DFT results

DFT (r2SCAN) predicts that Cu2O(PO4) [Pnnm] has a formation energy from the elements of -1.42 eV/atom.
DFT (r2SCAN) gives Zr10VBi5 [I422] a formation energy from the elements of -0.40 eV/atom.
DFT (r2SCAN) predicts that HfMoIr6 [P4/mmm, no. 123] has a formation energy from the elements of -0.61 eV/atom.
r²SCAN+rVV10 predicts that C10H10ClN3O2S [Cc, no. 9] has a formation energy from the elements of -0.15 eV/atom.
DFT (r2SCAN) gives ScHf2Rh5 [Pbam] a formation energy from the elements of -0.92 eV/atom.
DFT (r2SCAN) gives Sr5Sn3F [I4/mcm, no. 140] a formation energy from the elements of -1.36 eV/atom.
DFT (r2SCAN) gives Pu3GeC [P6_3/mmc, no. 194] a formation energy from the elements of -0.55 eV/atom.
DFT (r2SCAN) predicts that Hf4Bi2SbP [P-3m1, no. 164] has a formation energy from the elements of -0.62 eV/atom.
r²SCAN+rVV10 gives C20H23N3O6S2 [P1] a formation energy from the elements of -0.20 eV/atom.
DFT (r2SCAN) gives CaAu6Al4 [P-6m2, no. 187] a formation energy from the elements of -0.50 eV/atom.
r²SCAN+U predicts that Cs2USCl5 [I4mm, no. 107] has a formation energy from the elements of -2.04 eV/atom.
DFT (r2SCAN) predicts that Y2Ni3PtGa2 [P3m1, no. 156] has a formation energy from the elements of -0.69 eV/atom.